DFT results

crystal, case, theory, remark, Fermi-referenced Ta 4f7/2 XPS binding energy calibrated to a single measured peak [eV]
"uncovered, distorted (100) face of TaN in its cubic phase", "surface Ta atom (bonded to 5 N, and to O of the adsorbate; 0.5 Å below the adsorbate-free surface's top heavy atom; one of 2 alike) beside reacted H2O2 (split into 2 × OH (on Ta)), adsorption density 0.65 nm⁻²", r²SCAN ΔSCF on r²SCAN+rVV10 geometries, "its lab check passed, but had no case like this; the thin slab distorts; the surface is metastable, as it has a lower form; the slab is probably too thin, so it may be 0.4 eV off; its calibration, in a metal, may not carry over; other products may be lower", 24.20